Computed values

silicon carbide (No. 186), Al substituting for Si at the C-core basal-plane 90° Shockley partial, 4H polytype, Burgers vector 1/3⟨1-100⟩, line along ⟨11-20⟩, glide plane (0001), core structure: glide set, with the single-period reconstruction, one defect per 12.3 Å of line by r²SCAN (remark: this method missed its lab check in Si) → binding energy to the dislocation (positive = attractive) at a Fermi level 0.51 eV above the VBM 0.48 eV, binding energy to the dislocation (positive = attractive) at a Fermi level 2.07 eV above the VBM 0.48 eV